DFT results

With DFT-HSE06, we obtain for Ba<sub>2</sub>SrCa (Cmm2) (remark: doubtful) a mean Fermi velocity ⟨v<sub>F</sub>⟩ of 3.077 10⁵ m/s. Measurements on GaAs0.25Sb0.75 (alloy, F-43m) find a thermal conductivity of 0.058 W/(cm K) (ceramic, 300 K, total, hot pressed). With DFT-PBEsol, we obtain for Ga<sub>4</sub>Sb<sub>3</sub>As (R3m) a wavenumber of the lowest-lying optical phonon at the Brillouin zone centre (negative if imaginary) of 37.19 cm^-1, a κ<sub>l</sub>,avg (300 K) of 17.49 W/mK, a phonon thermal conductivity perpendicular to the c-axis at 300 K of 18.25 W/mK and a mean phonon thermal conductivity κ<sub>ph</sub> at 300 K, excluding phonon-isotope scattering of 17.82 W/mK. Calculations on GaAl<sub>2</sub>P<sub>3</sub> (Imm2) (under uniaxial strain of -2% in the [100] direction) with DFT-PBEsol yield a calculated bandgap energy of 1.28 eV. With DFT (LDA), we obtain for AuI (P-3m1) (remark: doubtful: the gap is so narrow that the bands may be crossed or inverted) a calculated bandgap energy of 0.14 eV.